Calculated properties

We ran ωB97M-V//ωB97X-D3(BJ) on the gas-phase dissociation Mo(cod)(CO)3⁻ → Mo(CO)3⁻ + cod (cod: 1,5-cyclooctadiene) (remark: not checked against measurements) and found that its fragmentation energy at 0 K is 2.56 eV.